Computed values

CCSD(T)//ωB97X-D3(BJ) predicts that the gas-phase dissociative ionization e⁻ + SnMe2Br → SnMe2⁺ + Br + 2 e⁻ (remark: not checked against measurements) has a thermochemical onset at 0 K of 10.15 eV.

DFT (r2SCAN) gives CdTe (cadmium(II) telluride) (#216) ([110] tensile deformation with full transverse and shear relaxation) a true tensile stress σ at ε = 26.2% of 4.84 GPa and a true tensile stress σ at ε = 27.5% of 4.72 GPa.

HSE06 (partly with r2SCAN force constants) + T-matrix and Boltzmann transport predicts that a silicon interstitial defect in c-boron monoarsenide (+2 charge state, 1 × 10²⁰ defects per cm³, at 300 K within the relaxation time approximation, excluding scattering by free carriers) (remark: the same calculation in r2SCAN missed its lab check on dopants that give free carriers; from a small supercell, whose images affect the defect strongly) has a ν at 50% cumulative κL of 2.1 THz and a phonon MFP at 50% thermal conductivity accumulation of 970 nm.

r2SCAN+rVV10 predicts that Cu(100) under 3% of biaxial compression has a mean d-band energy of surface-layer Cu relative to the Fermi energy of -2.59 eV.

r2SCAN+rVV10 predicts that the reconstructed clean β-Ga2O3(010) surface after adsorption of 10.2 HF molecules per nm² (1.37 nm² surface cell) (remark: a rebuilt layer, which a real surface needn't reach; from a provisional projection) has a mean ICOHP per F–Ga bond, added F with 2 Ga neighbours of -4.44 eV and an ICOBI_avg (F–Ga) for added F with 2 F–Ga bonds of 0.37.

ωB97M-V/SMD//B3LYP-D4 predicts that Ge(OH)3-H oxidation at the Ge-H bond (oxidant: H2O2, solvent: water) (3 additional explicit water molecules, 1 M etchant, stepwise oxidation) (remark: this method missed its lab check) has a relative Gibbs energy of the pre-reactive complex (25 °C, separated reactants as zero) of 22.2 kJ/mol, a free energy of activation from the separated reactants to the first transition state at 25 °C (Ge–O bond formation with 2 hydrogen transfers) of 78.7 kJ/mol, a ΔG of the adduct intermediate with respect to the separate reactants at 25 °C of 75.7 kJ/mol and a ΔG(separated reactants → product complex) at 25 °C of -356.6 kJ/mol.

DFT-PBEsol gives polar o-phase (Pca21) HfO2 containing uncompensated O vacancies at a site concentration of 1.56% ((001) film, biaxial misfit strain -2%, Hf32O63 computational cell, one domain, axis 1 longest, P defined relative to fluorite and pointing along axis 3) (remark: not checked against measurements) an e33 of -0.90 C/m2, an e31 of -0.86 C/m2, an e32 of -1.42 C/m2, an e15 of -0.03 C/m2 and an e24 of 0.82 C/m2.

DFT-PBEsol gives the (312) TB in C11b WSi2 (remark: not checked against measurements) a grain boundary energy of 2.131 J m⁻².